First-principles data

Compound	Space group	Functional	Remark	Result
BaAuAl	P4/nmm	r2SCAN	-	heat of formation -0.6 eV per atom
Ca6Mg3Al	P21/m	r2SCAN	metallic, and in good metals electrons carry most of the heat	K/G 2.08; longitudinal wave velocity 4.78 km/s; speed of sound (transverse waves) 2.59 km/s; average sound speed v_avg 2.89 km/s; θ_Debye 270 K; minimum lattice thermal conductivity κ_min 0.55 W/(m·K)
PbCeN	P4/nmm	r2SCAN	-	dNN(Ce–N) 2.29 Å; Pb–Pb nearest-neighbor distance 3.20 Å
YSc5Mg6	Immm	r2SCAN	-	reflectivity (450 nm) 53 %; reflectivity (550 nm) 58 %; reflectivity (633 nm) 57 %; reflectivity (650 nm) 57 %
Ba2Pt3CuGa4	P-4m2	r2SCAN	-	Ba-site Vzz -1.99 ×10²¹ V/m²; ηQ(Ba) 0.50; unsigned quadrupole coupling constant (QCC) of Ba 11.3 MHz; highest ν_NQR(Ba) 5.89 MHz; Cu-site Vzz 4.35 ×10²¹ V/m²; ηQ(Cu) 0.00
LaY2Co4Ga2	C2/m	r2SCAN	-	volume per atom 19 Å³/atom
GaSnO2Cl	P21/m	r2SCAN+rVV10	-	volume per atom 20 Å³/atom
Mg3NbRh4	Pmmm	r2SCAN	-	DOS(EF) 0.38 per eV per atom
RbPb2PuO6	R3	r2SCAN	-	valence-band hole effective mass within the ab plane 4.0 m_0; m*h,∥c 1.2 m_0
Y2AgIn2	P4/mbm	r2SCAN	-	Y 4d electron count per atom (filled states) 2.0; centroid of the occupied Y 4d PDOS (EF = 0) -1.53 eV; Ag 4d electron count per atom (filled states) 9.7; centroid of the occupied Ag 4d PDOS (EF = 0) -4.79 eV; In 5s electron count per atom (filled states) 1.2; centroid of the occupied In 5s PDOS (EF = 0) -5.76 eV
SrBi2S4	Pnma	r2SCAN shifted to the HSE06 gap+SOC	-	refractive index extrapolated to infinite wavelength 3.23; electronic dielectric constant 10.5; real refractive index (589 nm) 3.96; long-wavelength birefringence 0.186; birefringence Δn at 589 nm 0.384; direct absorption edge (α = 1 μm⁻¹) 1.51 eV
Y3Al5S12	Ia-3d	r2SCAN	-	C11 128 GPa; C12 62.5 GPa; C44 48.0 GPa
Ca2LaAl9	R-3m	r2SCAN	-	λ_dip (reflectance) 420 nm; R at the reflectance dip 62 %
CaNiSn4	Cmcm	r2SCAN	-	unsigned quadrupole coupling constant (QCC) of Ni 3.11 MHz; highest ν_NQR(Ni) 1.56 MHz
La3NiSn	P63/mmc	r2SCAN	-	DOS(EF) 1.21 per eV per atom
BaCoP2O7	P21/c	r2SCAN+U	-	dNN(P–O) 1.51 Å; dNN(Co–O) 2.00 Å; dNN(Ba–O) 2.63 Å
C14H18O2	P-1	HSE06	-	theoretical smallest direct gap 3.95 eV; theoretical SOC-corrected band gap 3.95 eV
RuPt4	I4/m	r2SCAN	-	(ρλ)_max (worst transport axis) 7.45 ×10⁻¹⁶ Ω m²; current spin polarization 9 %
WRh4Pt4	I4/mmm	r2SCAN	-	mean atoms-in-molecules (AIM) basin volume for W 12.2 Å3; mean atoms-in-molecules (AIM) basin volume for Rh 14.0 Å3; mean atoms-in-molecules (AIM) basin volume for Pt 15.7 Å3
LaAu9In2	R-3m	r2SCAN	-	volume per atom 21 Å³/atom
Tl3Tb2HoS6	C2/m	r2SCAN+rVV10	4f levels left out	theoretical smallest direct gap 2.22 eV; theoretical SOC-corrected band gap 1.62 eV; theoretical direct gap Eg,dir with spin-orbit coupling included 1.99 eV
C38H30Cl2O2P2Ru	P-1	r2SCAN+rVV10 shifted to the HSE06 gap	-	refractive index extrapolated to infinite wavelength 1.83; electronic dielectric constant 3.36; real refractive index (589 nm) 1.88; long-wavelength birefringence 0.137; birefringence Δn at 589 nm 0.151; Abbe number 23
Ir2Cd3H12	P1	r2SCAN	-	C11 99.3 GPa; C12 35.1 GPa; C13 23.6 GPa; C22 68.4 GPa; C23 5.2 GPa; C33 77.4 GPa
CsAuSe2	P4/mbm	r2SCAN+rVV10 shifted to the HSE06 gap	-	theoretical absorption onset relative to the band gap 0.46 eV; direct absorption edge (α = 10 μm⁻¹) 2.54 eV; α_dir(589 nm) 0.33 per μm; ideal solar cell efficiency for a 0.5 μm thick absorber with direct absorption only 14.4 %
Sr3LaCd4	P4/mmm	r2SCAN	-	mean atoms-in-molecules (AIM) basin volume for Sr 22.6 Å3; mean atoms-in-molecules (AIM) basin volume for La 27.6 Å3; mean atoms-in-molecules (AIM) basin volume for Cd 40.7 Å3
La2FePtSi4	Amm2	r2SCAN	-	DOS at the Fermi level (SOC included) 0.61 per eV per atom; cohesive energy Ec including the spin-orbit interaction 5.31 eV per atom
La3AlO	Pm-3m	r2SCAN+rVV10	-	ε2 at 3 eV excluding the intraband (Drude) term 6.5; ε2 at 5 eV excluding the intraband (Drude) term 6.3
CaNiPdAl5	Imm2	r2SCAN	-	Ca-site Vzz 2.99 ×10²¹ V/m²; ηQ(Ca) 0.16; unsigned quadrupole coupling constant (QCC) of Ca 2.95 MHz; highest ν_NQR(Ca) 0.630 MHz; Ni-site Vzz 1.24 ×10²¹ V/m²; ηQ(Ni) 0.03
C13H16O3Si	Cc	r2SCAN+rVV10 shifted to the HSE06 gap	-	direct absorption edge (α = 1 μm⁻¹) 3.91 eV; theoretical absorption onset relative to the band gap 0.01 eV; direct absorption edge (α = 10 μm⁻¹) 3.91 eV; α_dir(589 nm) 0.00 per μm; ideal solar cell efficiency for a 0.5 μm thick absorber with direct absorption only 0.1 %
Pd12Cu6Ge	R-3	r2SCAN	-	Pd 4d contribution to N(EF) in states per eV per Pd atom 0.74; Cu 3d contribution to N(EF) in states per eV per Cu atom 0.17; Ge 4s contribution to N(EF) in states per eV per Ge atom 0.10; Ge 4p contribution to N(EF) in states per eV per Ge atom 0.35
NbNi4Ga	C2/m	r2SCAN	-	plasma energy 3.39 eV; Fermi velocity vF (rms) 2.82 ×10⁵ m/s; interconnect figure of merit ρλ 14.1 ×10⁻¹⁶ Ω m²; ħω_p,min 2.49 eV; ωp,max 3.99 eV; best-axis ρλ 9.47 ×10⁻¹⁶ Ω m²
Hf3Al3C	Fd-3m	r2SCAN	-	dNN(Hf–C) 2.28 Å; Al–Al nearest-neighbor distance 2.67 Å